Calculated properties

crystal & space group & case & theory & remark & result \\
\hline
Ni segregant at the Σ11 (332)[1-10] STGB in fcc Cu & - & substituting for Cu 2.4 Å from the boundary plane, one solute atom per 1.20 nm² & r²SCAN & this method missed its lab check & segregation energy from a substitutional site in bulk Cu (negative if bound) 0.04 eV \\
intermediate in the aqueous cleavage of the Si-C bond of Si(OH)2-CH2 in the ring Si(OH)2CH2(SiH2CH2) (a cluster model of SiC or SiCO) by OH⁻ & - & 3 further explicit waters, etchant at 1 mol/L, associative path; at this point: adduct & B3LYP-D4/C-PCM & - & Si-C distance (bond to the leaving group) 2.021 Å \\
cadmium(II) telluride (CdTe) & - & substitutional zirconium impurity at the cadmium site (ZrCd) & DD-RSH-CAM & - & zero phonon line (electron capture at charge +2) 1.01 eV; relaxation energy (electron capture at charge +2) 0.22 eV; mean phonon energy (electron capture at charge +2) 17 meV; lower bound on the Huang Rhys factor (electron capture at charge +2) 12.7; classical barrier to nonradiative capture (electron capture at charge +2) 0.73 eV; emission peak if radiative (electron capture at charge +2) 0.80 eV \\
gas-phase reaction TiCl3(OtBu) → TiCl3(OH) + Me2C=CH2 & - & - & transition-state theory on r2SCAN-D4//PBE0-D3(BJ) & not checked against measurements & log10 of the high-pressure rate constant in s⁻¹ (300 °C) -0.2; log10 of the high-pressure rate constant in s⁻¹ (400 °C) 2.0 \\
HF2⁻-induced Ge–Ge cleavage of Ge(GeH3)(OH)F-GeH3 in water (cluster model for Ge) & - & 3 further explicit waters, etchant at 1 mol/L, associative path & ωB97M-V/SMD//B3LYP-D4 & this method missed its lab check; no saddle was found, so a constrained structure stands in for it & electronic energy of the second transition state relative to the separated reactants (Ge-Ge breaks) 58.2 kJ/mol \\
neutral hydrolysis in water of the Sc–O bond in the Sc silicate cluster model Sc(OH)2(H2O)–OSi(OH)3 & - & 3 further explicit waters, in pure water, hydrolysis & ωB97M-V/C-PCM//B3LYP-D4 & this method missed its lab check; includes the metal's uptake of water; the metal may hold too few waters; forms with a further bridge, which can be much lower, were left out & Gibbs energy of the reactant complex relative to the separated reactants (25 °C) -60.0 kJ/mol; Gibbs energy of the transition state relative to the separated reactants (Sc-O breaks, 25 °C) -5.0 kJ/mol; Gibbs energy of the product complex relative to the separated reactants (25 °C) -40.2 kJ/mol \\
zinc blende Si0.5Ge0.5 & - & substitutional iron impurity at the silicon site (FeSi), an ordered alloy, in its lowest form at each charge & r²SCAN & not checked against measurements & lowest principal value of the elastic dipole (positive if it expands the crystal) (charge -2, Fermi level at the valence band top) 0.8 eV; middle principal value of the elastic dipole (positive if it expands the crystal) (charge -2, Fermi level at the valence band top) 0.8 eV; highest principal value of the elastic dipole (positive if it expands the crystal) (charge -2, Fermi level at the valence band top) 2.7 eV \\
rhombohedral lanthanum aluminium oxide & R-3c & oxygen vacancy paired with a substitutional calcium impurity at the lanthanum site (VO–CaLa), in its lowest form at each charge & r²SCAN & rough, as the host's stress is far from linear; the pair may not be bound; not checked against measurements & lowest principal value of the elastic dipole (positive if it expands the crystal) (charge -1, Fermi level at the valence band top) -7.7 eV; middle principal value of the elastic dipole (positive if it expands the crystal) (charge -1, Fermi level at the valence band top) -2.7 eV; highest principal value of the elastic dipole (positive if it expands the crystal) (charge -1, Fermi level at the valence band top) -2.4 eV \\
Co & P63/mmc & free-standing 1.19 nm thick (0001) film, 6 atomic layers, with 9.6 H atoms/nm² adsorbed in an ordered layer on the top face, 300 K, current along [1-100] & r2SCAN on rescaled PBEsol geometries & not checked against measurements; for the clean film: a lower magnetic state may have been missed & ratio to the clean film's ballistic conductance (along the same crystal direction) 0.981 \\
wurtzite beryllium monoxide & P6_3mc & substitutional lead impurity at the beryllium site (PbBe) & HSE & - & distance from the Pb atom to its nearest neighbour, O (charge -1) 2.20 Å; displacement of the Pb atom from the lattice site (charge -1) 0.18 Å; distance from the Pb atom to its nearest neighbour, O (charge -2) 2.22 Å; displacement of the Pb atom from the lattice site (charge -2) 0.25 Å; distance from the Pb atom to its nearest neighbour, O (charge -4) 2.19 Å; displacement of the Pb atom from the lattice site (charge -4) 0.29 Å \\
amorphous InGaZnO4 of low density (5.24 g/cm³) & - & Ga atom (bonded to 4 O; 3.42 Å from the defect) at an O vacancy with one H 2.5 Å away (charge -1; as H on metal; the missing O was bonded to 1 In and 2 Zn; the metals nearest to the vacant site are Zn at 1.2 Å, In at 1.9 Å, Zn at 2.8 Å, Ga at 3.1 Å and Ga at 3.4 Å) & HSE06 on r2SCAN geometries & such values missed their lab check; a learned potential made the glass; metals trap two of the electrons, and in HSE06 such forms are almost never as stable as charge +1 & quadrupole coupling C_Q of ⁷¹Ga -13.2 MHz \\
Si(111), with one H on each top Si atom & - & etch step (*Si)SiI3 + HI(g) → *SiH + SiI4(g) (HI breaking the last Si-Si back bond; once the site has reacted with 2 HI), 1.15 nm² cell & r2SCAN+rVV10 & not checked against measurements; a better way to the gas may need less; may include the relief of strain in an etched pit; other bonds change too; the product probably lies well above its usual form & desorption energy of the gaseous product 0.53 eV \\
gaseous Zn(NEtMe) & - & name: (ethylmethylamido)zinc & G0W0@ωB97X-D3(BJ)//ωB97X-D3(BJ) & not checked against measurements & binding energy of occupied level 13 (counted from the highest, with levels of like energy grouped) 16.8 eV; binding energy of occupied level 14 (counted from the highest, with levels of like energy grouped) 16.9 eV; binding energy of occupied level 15 (counted from the highest, with levels of like energy grouped) 19.3 eV; binding energy of occupied level 16 (counted from the highest, with levels of like energy grouped) 21.2 eV; binding energy of occupied level 17 (counted from the highest, with levels of like energy grouped) 23.9 eV; binding energy of occupied level 18 (counted from the highest, with levels of like energy grouped) 26.9 eV \\
single O atom inserted into amorphous TiB2 & - & in one cell, at the most stable site, with nearby atoms Ti 1.96, Ti 1.98, Ti 1.99, Ti 2.11, Ti 2.11 Å away, without zero-point energy & PBEsol on rescaled r2SCAN geometries & not checked against measurements; the glass itself settled at a site, which makes this unsure; a most stable site has a host atom moved to another place, and a lower one may have been missed; a learned potential made the glass & solution energy at the most stable site (per atom, from triplet O2 gas) -3.85 eV \\
rutile germanium(IV) oxide & P4_2/mnm & substitutional gallium impurity at the germanium site (GaGe), charge -1 & PBEsol (partly with r2SCAN force constants) + T-matrix & not checked against measurements; the defect's scattering is probably a little low; a charged defect's resonance can depend on the cell's size & lowest resonant phonon-scattering frequency (sharp or broad, from the scattering phase shifts) 8.5 THz \\
pristine Fe(100) & - & recoil ejection of Fe from the surface, kick along the outward normal to the Fe atom, which has 9 Fe-Fe bonds to the surface and is outermost, 0.65 nm² cell at 0 K, one trajectory after a recoil of 5.865 eV & r2SCAN molecular dynamics & - & magnetic moment within the Fe's atomic spheres (at 137.11 fs) 3.61 μB; magnetic moment within the Fe's atomic spheres (at 170.74 fs) 3.63 μB \\
Ni3Si & Pm-3m & In on Si's site, rich limits set by the pure elements or spontaneous vacancies, ignoring other compounds & optB86b-vdW on r2SCAN geometries & not checked against measurements & solution energy (Ni-rich, In from bulk In) 0.12 eV; solution energy (Si-rich, In from bulk In) 1.93 eV \\
Si2H6 adsorption on clean Ia-3 Y2O3(111) & - & coverage 0.52 per nm², reacted: split into SiH3 (on Y) and SiH3 (on O), 1 Si-Si bond opened & r2SCAN+rVV10 & not checked against measurements; other products may be lower & reactive adsorption energy from the gas (negative if exothermic) -2.26 eV \\
a free-standing (100) film of 6 cation layers cut from polar orthorhombic (Pca21) HfO2 & - & polar axis c, 1×2 cell, bare, doped with 1 Zr for Hf per 51 Å² cell, dopants in the outermost cation layer & one-shot HSE06 on r2SCAN+rVV10 orbitals and geometries & not checked against measurements; the k-mesh can miss a band edge & ionisation energy (face near the dopants) 8.39 eV; ionisation energy (far face) 8.44 eV; electron affinity (face near the dopants) 2.95 eV; electron affinity (far face) 3.01 eV; calculated band gap (counting any surface states) 5.44 eV \\
bare Al(111) surface & - & C atom (bonded to 3 H and Al; one of 2 alike) of intact adsorbed AlMe2(OiPr), coverage 0.91 per nm² & r2SCAN on r2SCAN+rVV10 geometries & - & Bader charge of C (ground state) -0.71 e; Bader charge of C (with the core hole, counting its charge) -1.38 e; adsorbate's gain of Bader electrons with the core hole (which overstates the charge transfer) 0.60 \\
P vacancy (V_P) near the heterojunction of pseudomorphic In0.5Ga0.5P with GaAs(001) & - & 6.3 Å into the In0.5Ga0.5P from interface 1, at a site bonded to 2 Ga + 2 In & HSE & one site in one model; shallow levels aren't counted & stable charge with the Fermi level at the VBM of GaAs 1 e; stable charge with the Fermi level at the CBM of GaAs -1 e \\
SnSSe (Se-Sn-S from the bottom) on ZrSe2 bilayer midway between AbC AbC and AbC BcA stacking & - & sites lettered from the bottom, anions in capitals, strained to a common lattice & r2SCAN+rVV10 & not checked against measurements & energy relative to AbC AbC stacking 21.50 meV per unit cell; interlayer spacing between the facing atomic planes 3.254 Å; electrostatic potential step (vacuum above minus below) -287.3 mV \\
In-Ga-Zn oxide (amorphous, 1:1:2 metal atomic ratio) & - & Zn atom (with a share of the trapped electrons; neighbours O at 1.94, 2.05 and 2.23 Å; nearest metal In at 2.68 Å; 1.95 Å from the defect) at an O vacancy with one H 4.8 Å away (charge -1; as H on metal; the missing O was bonded to 1 In and 2 Zn; the metals nearest to the vacant site are In at 1.4 Å, Zn at 2.0 Å, Zn at 2.5 Å, Zn at 3.1 Å and Zn at 3.3 Å) & LAK on r2SCAN geometries & such values missed their lab check; a learned potential made the glass; metals trap two of the electrons, and in HSE06 such forms are almost never as stable as charge +1 & quadrupole coupling C_Q of ⁶⁷Zn 27.5 MHz; field-gradient asymmetry η 0.73 \\
a shorted capacitor of tetragonal (P4mm) PbTiO3 (001) between Cr(001) electrodes & - & 16 cation planes thick, ending in TiO2 below and PbO above, bcc Cr strained to fit the film, abrupt single-domain model, at the top electrode & spin-polarized r2SCAN+rVV10 on geometries relaxed without spin & the same calculation in r2SCAN+rVV10 missed its lab check; carriers spilled into the film in r2SCAN+rVV10, so barriers and fields reflect a pinned band edge, not the interface; sensitive to the k-mesh; includes any change in the interface's bonding & change in the electron barrier on polarization switching (pointing away from the electrode minus toward it) 0.05 eV \\